LiYbO2 (R-3m) was studied in DFT-PBEsol, where its elastic constant C13 equals 35.30 GPa, its elastic constant C33 equals 128.0 GPa, its elastic constant C44 equals 32.61 GPa, its Poisson's ratio (Hill average) equals 0.283, its longitudinal speed of sound in a polycrystal equals 4.636 km/s and its transverse speed of sound in a polycrystal equals 2.550 km/s.